Computed values

HSE06 on r2SCAN+rVV10 geometries run on rock salt GaN with Li on 16.7% of the cation sites and Ta on 16.7% of the cation sites, stress-free, one quasi-random Ga32Li8Ta8N48 cell (remark: not checked against measurements) finished: VBM relative to wurtzite, aligned at the anions = -1.04 eV, conduction band minimum relative to that of the wurtzite phase, anion-aligned = 0.23 eV
r2SCAN+rVV10//rev-vdW-DF2 run on reaction MoH2Cp2* → MoH2(Cp)* + (Cp)* on Mo(321) precovered with 1.8 (Cp) per nm², lateral cell area: 1.67 nm² (remark: the same calculation in rev-vdW-DF2 missed its lab check on clean surfaces' barriers; the barrier may be far too high, as the path may not begin at the reactant's lowest pose) finished: transition-state destabilization relative to the clean surface, both energies referenced to the gas (positive = less stable) = 1.77 eV